First-principles data

DFT (r2SCAN) gives barium cuprate (Cmcm) a bulk/shear modulus ratio of 2.50, a compressional wave velocity of 4.54 km/s, a shear wave velocity of 2.32 km/s, a mean sound speed of 2.60 km/s, a Debye temperature (ΘD) of 306 K and a glass limit of κ_lat of 0.80 W/mK. DFT (r2SCAN) gives ordered Ba0.5Sr0.5Mg5 (Pmmm) (remark: metallic, and in good metals electrons carry most of the heat) a bulk/shear modulus ratio of 1.48, a compressional wave velocity of 5.02 km/s, a shear wave velocity of 3.00 km/s, a mean sound speed of 3.32 km/s, a Debye temperature (ΘD) of 323 K and a glass limit of κ_lat of 0.66 W/mK. DFT (r2SCAN) predicts that DyNi2Si2 (I4/mmm) (remark: metallic, and in good metals electrons carry most of the heat) has a bulk/shear modulus ratio of 1.90, a compressional wave velocity of 5.77 km/s, a shear wave velocity of 3.21 km/s, a mean sound speed of 3.58 km/s, a Debye temperature (ΘD) of 434 K and a glass limit of κ_lat of 1.1 W/mK. r2SCAN+rVV10 gives K3Ba2PaS6 (C2/m) a bulk/shear modulus ratio of 1.70, a compressional wave velocity of 3.99 km/s, a shear wave velocity of 2.29 km/s, a mean sound speed of 2.54 km/s, a Debye temperature (ΘD) of 243 K and a glass limit of κ_lat of 0.49 W/mK. DFT (r2SCAN) predicts that Fe3NZn (R-3m) (remark: metallic, and in good metals electrons carry most of the heat) has a bulk/shear modulus ratio of 2.18, a compressional wave velocity of 6.05 km/s, a shear wave velocity of 3.23 km/s, a mean sound speed of 3.61 km/s, a Debye temperature (ΘD) of 481 K and a glass limit of κ_lat of 1.4 W/mK. DFT (r2SCAN) predicts that Cu2ScO4 (I41/a) has a bulk/shear modulus ratio of 2.42, a compressional wave velocity of 7.15 km/s, a shear wave velocity of 3.69 km/s, a mean sound speed of 4.13 km/s, a Debye temperature (ΘD) of 573 K and a glass limit of κ_lat of 1.8 W/mK. r2SCAN+rVV10 predicts that BiMg3Sb (P-1) has a bulk/shear modulus ratio of 2.76, a compressional wave velocity of 3.36 km/s, a shear wave velocity of 1.66 km/s, a mean sound speed of 1.87 km/s, a Debye temperature (ΘD) of 178 K and a glass limit of κ_lat of 0.38 W/mK. r2SCAN+rVV10 gives Sm(NH2SO3)3·H2O (P-1) a bulk/shear modulus ratio of 1.80, a compressional wave velocity of 4.34 km/s, a shear wave velocity of 2.45 km/s, a mean sound speed of 2.73 km/s, a Debye temperature (ΘD) of 372 K and a glass limit of κ_lat of 1.1 W/mK.